According to DFT (PBEsol), Ge$_3$SnSiC$_3$ in Cm, monoclinic has an E$_{mix}$ (ref. Ge$_3$Si$_2$C$_3$ and Ge$_3$Sn$_2$C$_3$, both Fmm2) of -9.283 meV per atom.